Task: estimate the DFT (r2SCAN) result for Cs3BiO4 (P-1).
Answer: calculated direct gap Eg,dir with spin-orbit coupling included 2.07 eV

Q: What does r2SCAN+rVV10 give for C7H7CuINO (P2_12_12_1, no. 19)?
A: The calculated direct gap Eg,dir with spin-orbit coupling included is 0.63 eV.

Q: What does r2SCAN+rVV10 give for Na2SnSiS4 (Pmn21)?
A: The calculated direct gap Eg,dir with spin-orbit coupling included is 2.54 eV.

Task: estimate the r2SCAN+rVV10 result for ordered Cs2.5Li0.5Sb (P6_3/mmc, no. 194).
Answer: calculated direct gap Eg,dir with spin-orbit coupling included 0.74 eV

Task: estimate the r2SCAN+rVV10 result for PtBi12Cl12 (P1, no. 1).
Answer: calculated direct gap Eg,dir with spin-orbit coupling included 0.83 eV

Q: What does DFT (r2SCAN) give for HfYF7 (P2_1, no. 4)?
A: The calculated direct gap Eg,dir with spin-orbit coupling included is 7.56 eV.

Task: estimate the r2SCAN+rVV10 result for In2CaTlBr5 (Cmc2_1, no. 36).
Answer: calculated direct gap Eg,dir with spin-orbit coupling included 2.08 eV

Q: What does r2SCAN+rVV10 give for C12H8O4Pb (C2/c, no. 15)?
A: The calculated direct gap Eg,dir with spin-orbit coupling included is 2.20 eV.